Calculated properties

1. MgGa2SnN4 (Pc): DFT-HSE06 theoretical energy gap 2.55 eV
2. LuBiO$_{4}$ (P4/nbm), beryllium interstitial defect: the study of a defect (r2SCAN, against HSE06's band edges) E$_{form}$ (mid-gap Fermi level, growth conditions favoring the defect) -0.59 eV, ΔE$_{f}$ of the interstitial (E$_{F}$ at mid-gap, μ of the pure element) -6.36 eV
3. Cu$_{10}$Hg$_{3}$Zn$_{2}$Sn$_{5}$S$_{20}$ (C2): DFT-HSE06 theoretical energy gap 0.98 eV
4. Ru$_{4}$Al$_{3}$B$_{2}$ (P4/mmm): DFT-r2SCAN elastic shear modulus 123 GPa, Young modulus 315 GPa
5. SrSm2Se4 (I-42d): r2SCAN+rVV10 formation energy per atom -2.25 eV atom⁻¹
6. mullite-type PbAlO(BO$_{3}$): DFT-r2SCAN bulk elastic modulus 87 GPa
7. Sr$_{6}$ScGa(BO$_{3}$)$_{6}$ (R$\bar{3}$): DFT-HSE06 theoretical minimum direct energy gap 6.77 eV, theoretical E$_{gap}$ with SO coupling 6.67 eV, mass density 4.31 g/cm^3, signed distance to the hull of all other phases (positive above) 2 meV per atom
8. Ti$_{3}$Co$_{2}$Ga$_{3}$ (P4/mmm): DFT-r2SCAN total magnetic moment per atom 0.00 Bohr magnetons per atom